Computed values

- LiBe2(BO3)Cl2 (R3): r2SCAN+rVV10 magnetization M 0.00 Bohr magnetons per atom
- tetragonal CrTcSbO₆ (P4̄2₁m): r2SCAN+U magnetization M 0.00 Bohr magnetons per atom
- A-site-ordered perovskite YbCu₃Mn₄O₁₂: r²SCAN density ρ 6.86 g cm⁻³, energy relative to the most stable decomposition products -1 meV atom⁻¹, crystal binding energy relative to isolated atoms 4.90 eV/atom, DOS at the Fermi level 0.40 per eV per atom
- K3Cu3MnF12 (P-1): a test of r2SCAN's magnetic order (no splitting calculated) average altermagnetic splitting ⟨ΔE⟩ from HSE06 0.000 eV